compound	space group	case	functional	remark	result	measured
ZrSnS₄	P2/m, #10	-	HSE03	-	theoretical VBM–CBM gap 0.28 eV	-
BaSnF4	P4/nmm	Pb substituting for Sn, 1 in 4	r²SCAN+D3(BJ)	-	theoretical largest energy gap near the Fermi level 3.574 eV; theoretical energy of the lowest unoccupied state relative to the highest occupied state 3.574 eV	-
Zr₂O₂TeS	P2₁, #4	-	DFT-PBE	-	ΔHf -2.20 eV atom⁻¹	-
AlGa₅N₆(101̄0)	P31m, #157	14.4 Å film	HSE06@PBE	-	E_vac − E_CBM 3.59 eV	-
TiV₄Si₃(101)	I4/mcm, #140	8.5 Å film	DFT-PBE	-	work function 4.21 eV	-
sinoite (disilicon dinitride oxide)	-	C-for-N substitution (CN), 1 in 12	mBJ	-	total magnetic moment per cell 1 μB; largest single-site spin moment (m_max) 0.424 μB	-
Ca₂Au₂Pb(100)	P4/mbm, #127	11.9 Å film	DFT (LDA)	doubtful: it includes the strain energy of another functional's geometry	surface energy σ 0.97 J m⁻²	-
lime (CaO)	-	(110) surface, 10.2 Å film	PBE0@PBE	-	E_vac − E_CBM 0.96 eV	CaO (Fm-3m): electron affinity 1 eV
TeSe	P4/mmm	(110) surface, 17.2 Å film	PET-OMat-S (machine-learned potential)	-	surface energy σ 0.05 J m⁻²	-
4H-copper(0001)	P6₃/mmc, #194	10.3 Å film	PW91	-	work function 4.84 eV	Cu (fcc, Fm-3m): work function 4.4 eV (polycrystal)
FeCo₃	-	(001) film, about 8 Å thick ({111} on the underlying cubic axes), with Cu for the outermost Fe	rSCAN	-	electronic density of states near the Fermi level (within about 0.2 eV) 0.868 states/eV per atom; spin polarization near the Fermi level -66.30 %; largest single-site spin moment (m_max) 1.946 μB	-
WMoS₂Te₂	Pm, #6	sheet, 1 layer	PET-OMat-S (machine-learned potential)	doubtful: it includes the strain energy of another functional's geometry	ΔHf -0.41 eV atom⁻¹	-
Hg₃SeTe₂	P3m1, #156	As-for-Se substitution (AsSe), 1 in 4	DFT (LDA)	-	a-axis length 4.451 angstrom; lattice parameter c 11.03 angstrom; average bond length at the dopant site (4 nearest neighbors) 2.553 angstrom; lattice volume change on a per-atom basis -0.758 %	-
Hg₆SSe₂Te₃	P3m1, #156	neutral vacant Se site (VSe) (site 2 of 2), 36-atom cell	PBE0	doubtful	total magnetic moment per cell 0.500 μB; largest single-site spin moment (m_max) 0.103 μB	-
W₂TeCrO₁₂	Pm, #6	-	DFT-PBE	-	volume per atom 13.7 Å^3/atom	-
YTeF	R-3m	(11-20) surface, 8.2 Å film	DFT-PBEsol	-	surface energy σ 0.45 J m⁻²	-
TiRu₂GeO₈	Immm, #71	-	DFT-PBEsol	-	magnetic moment 0.00 μB per atom	-
PdInSn(112̄0)	P3m1, #156	8.6 Å film	DFT-PBE	-	average nearest-neighbor distance ⟨dNN⟩ 2.690 angstrom; slab thickness d between the centres of the outermost atoms 6.975 angstrom; minimum interatomic distance 2.643 angstrom	-
W₂Se₃Te	C2/m, #12	-	rev-vdW-DF2	-	volume per atom 21.8 Å^3/atom	-
NiAl3	R-3m	(11-20) surface, 8.5 Å film	EAM (force field)	-	surface energy σ 1.28 J m⁻²	-
ReCoP	Pnma	-	DFT (LDA)	-	electronic density of states near the Fermi level (within about 0.4 eV) 0.818 states/eV per atom	-
zinc(II) iodide	P4₂/nmc, #137	-	rVV10	-	volume per atom 36.3 Å^3/atom	-
TiSnS4	Imma	(110) surface, 10.2 Å film	PET-OMat-S (machine-learned potential)	-	surface energy σ 0.25 J m⁻²	-
wurtzite ZnS	P63mc	(10-10) surface, 9.8 Å film	HSE06@PBE	-	theoretical smallest valence-to-conduction band gap at the same k-point 3.508 eV	bulk ZnS (2H, P63mc): band gap 3.91 eV (2 K, gap at Gamma)
rock-salt ZrN	Fm-3m	(001) surface, 4.6 Å film	DFT-PBEsol	-	electronic density of states near the Fermi level (within about 0.2 eV) 0.473 states/eV per atom	-
B20 RuGe	P213	(001) surface, 7.2 Å film	DFT-PBEsol	-	surface energy σ 1.94 J m⁻²	-
Ti₂HfCN₂	Imm2, #44	-	BLYP	doubtful: it includes the strain energy of another functional's geometry	ΔHf -1.60 eV atom⁻¹	-
In3Ga2P3As2	Cm	neutral As-on-In antisite (next to 1 As and 3 P), 30-atom cell, from the pure elements	r²SCAN+SOC	doubtful: it includes the strain energy of another functional's geometry	energy of formation 2.23 eV	-
BaSrAl₂As₂	Pm, #6	neutral vacant Ba site (VBa), 24-atom cell, from the pure elements	PBE+D3	doubtful	energy of formation 2.82 eV	-
Zr₂AlN MAX phase	-	neutral vacant N site (VN), 32-atom cell, from the pure elements	DFT-PBEsol	-	energy of formation 4.87 eV	-
W₂GeSi₃	Cmmm, #65	-	DFT-PBEsol	-	a-axis length 4.568 angstrom; b lattice parameter 7.905 angstrom; lattice parameter c 9.138 angstrom; mass density 10.56 g/cm³; average nearest-neighbor distance ⟨dNN⟩ 2.603 angstrom; minimum interatomic distance 2.588 angstrom	-
InSbSe₃	-	sheet	DFT-PBEsol	-	a-axis length 3.984 angstrom; b lattice parameter 6.885 angstrom; average nearest-neighbor distance ⟨dNN⟩ 2.744 angstrom; height difference Δz between the highest and lowest atoms 6.526 angstrom; average distance between Se and its 3 nearest neighbours 2.779 angstrom	-